DFT results

Within r2SCAN+rVV10, C4H4AgF4N2NbO in Cmce is found to have a formation energy of -1.13 eV per atom.